[DFT (r2SCAN)] VSnNaO5 (space group C2/c): ⟨V_Bader⟩(Na) = 8.9 Å^3, ⟨V_Bader⟩(Sn) = 9.8 Å^3, ⟨V_Bader⟩(V) = 7.5 Å^3, ⟨V_Bader⟩(O) = 15.8 Å^3
[DFT (r2SCAN)] BiCa3O3Cl3 (space group Pnma): ⟨V_Bader⟩(Ca) = 13.0 Å^3, ⟨V_Bader⟩(Bi) = 23.6 Å^3, ⟨V_Bader⟩(O) = 15.7 Å^3, ⟨V_Bader⟩(Cl) = 29.8 Å^3
[r2SCAN+U] BaFe4Ti2O11 (space group C2/c): ⟨V_Bader⟩(Ba) = 21.1 Å^3, ⟨V_Bader⟩(Fe) = 7.7 Å^3, ⟨V_Bader⟩(Ti) = 7.2 Å^3, ⟨V_Bader⟩(O) = 12.2 Å^3
[DFT (r2SCAN)] IrMgO4 (space group P2_1/c): ⟨V_Bader⟩(Mg) = 4.6 Å^3, ⟨V_Bader⟩(Ir) = 10.6 Å^3, ⟨V_Bader⟩(O) = 12.4 Å^3
[DFT (r2SCAN)] arsenopyrite-type FeSbS: ⟨V_Bader⟩(Fe) = 10.7 Å^3, ⟨V_Bader⟩(Sb) = 20.9 Å^3, ⟨V_Bader⟩(S) = 17.7 Å^3
[DFT (r2SCAN)] Ca3Ag5Ga6 (space group Immm): ⟨V_Bader⟩(Ca) = 14.3 Å^3, ⟨V_Bader⟩(Ag) = 24.2 Å^3, ⟨V_Bader⟩(Ga) = 19.4 Å^3
[r2SCAN+U] Mn2MgO4 (space group Imma): ⟨V_Bader⟩(Mg) = 4.5 Å^3, ⟨V_Bader⟩(Mn) = 9.2 Å^3, ⟨V_Bader⟩(O) = 12.9 Å^3
[DFT (r2SCAN)] SrMg2Ir (space group Cmcm): ⟨V_Bader⟩(Sr) = 21.7 Å^3, ⟨V_Bader⟩(Mg) = 12.2 Å^3, ⟨V_Bader⟩(Ir) = 50.7 Å^3
[DFT (r2SCAN)] Ni14SiP (space group P4/mmm): ⟨V_Bader⟩(Ni) = 10.3 Å^3, ⟨V_Bader⟩(Si) = 10.8 Å^3, ⟨V_Bader⟩(P) = 12.7 Å^3
[r2SCAN+rVV10] C2H10CdCl4N2 (space group P2_1/c): ⟨V_Bader⟩(N) = 13.0 Å^3, ⟨V_Bader⟩(H) = 4.2 Å^3, ⟨V_Bader⟩(Cd) = 15.5 Å^3, ⟨V_Bader⟩(C) = 8.4 Å^3, ⟨V_Bader⟩(Cl) = 31.3 Å^3
[DFT (r2SCAN)] PtSr2LiO6 (space group P2_1/c): ⟨V_Bader⟩(Li) = 2.8 Å^3, ⟨V_Bader⟩(Sr) = 15.8 Å^3, ⟨V_Bader⟩(Pt) = 10.3 Å^3, ⟨V_Bader⟩(O) = 12.9 Å^3
[DFT (r2SCAN)] PaSbH2 (space group R-3m): ⟨V_Bader⟩(Pa) = 19.6 Å^3, ⟨V_Bader⟩(Sb) = 28.2 Å^3, ⟨V_Bader⟩(H) = 5.6 Å^3
[r2SCAN+rVV10] AlNa3Te3 (space group P2_1/c): ⟨V_Bader⟩(Na) = 10.7 Å^3, ⟨V_Bader⟩(Al) = 7.8 Å^3, ⟨V_Bader⟩(Te) = 58.0 Å^3
[DFT (r2SCAN)] BaCm2Si3O10 (space group P21/m): ⟨V_Bader⟩(Ba) = 25.5 Å^3, mean Bader volume per curium atom = 17.6 Å^3, ⟨V_Bader⟩(Si) = 2.8 Å^3, ⟨V_Bader⟩(O) = 15.9 Å^3
[DFT (r2SCAN)] NaYb(BH4)4 (space group C2/c): ⟨V_Bader⟩(Na) = 10.3 Å^3, ⟨V_Bader⟩(Yb) = 13.3 Å^3, ⟨V_Bader⟩(B) = 3.9 Å^3, ⟨V_Bader⟩(H) = 10.8 Å^3
[DFT (r2SCAN)] Al8YLa7O24 (space group Pm-3m): ⟨V_Bader⟩(La) = 16.5 Å^3, ⟨V_Bader⟩(Y) = 12.7 Å^3, ⟨V_Bader⟩(Al) = 3.0 Å^3, ⟨V_Bader⟩(O) = 11.6 Å^3
[DFT (r2SCAN)] AgPt3Zr8 (space group P4/mmm): ⟨V_Bader⟩(Zr) = 17.4 Å^3, ⟨V_Bader⟩(Pt) = 25.2 Å^3, ⟨V_Bader⟩(Ag) = 24.5 Å^3
[DFT (r2SCAN)] Ta3Sb (space group P4/mmm): ⟨V_Bader⟩(Ta) = 17.5 Å^3, ⟨V_Bader⟩(Sb) = 22.4 Å^3
[DFT (r2SCAN)] Ir2NiY4 (space group R-3m): ⟨V_Bader⟩(Y) = 16.1 Å^3, ⟨V_Bader⟩(Ni) = 20.1 Å^3, ⟨V_Bader⟩(Ir) = 35.5 Å^3
[DFT (r2SCAN)] AlZnCe3S7 (space group P6_3): ⟨V_Bader⟩(Ce) = 20.2 Å^3, ⟨V_Bader⟩(Zn) = 12.9 Å^3, ⟨V_Bader⟩(Al) = 5.0 Å^3, ⟨V_Bader⟩(S) = 27.9 Å^3
[DFT (r2SCAN)] Na3ZrF7 (space group Cm): ⟨V_Bader⟩(Na) = 8.5 Å^3, ⟨V_Bader⟩(Zr) = 9.7 Å^3, ⟨V_Bader⟩(F) = 15.9 Å^3
[r2SCAN+rVV10] KSbS2 (space group P2/c): ⟨V_Bader⟩(K) = 21.0 Å^3, ⟨V_Bader⟩(Sb) = 26.8 Å^3, ⟨V_Bader⟩(S) = 32.8 Å^3
[DFT (r2SCAN)] AlSc2F9 (space group P-3m1): ⟨V_Bader⟩(Sc) = 8.1 Å^3, ⟨V_Bader⟩(Al) = 3.0 Å^3, ⟨V_Bader⟩(F) = 15.8 Å^3
[DFT (r2SCAN)] HfMnNaS4 (space group Cm): ⟨V_Bader⟩(Na) = 10.0 Å^3, ⟨V_Bader⟩(Mn) = 10.2 Å^3, ⟨V_Bader⟩(Hf) = 12.0 Å^3, ⟨V_Bader⟩(S) = 29.7 Å^3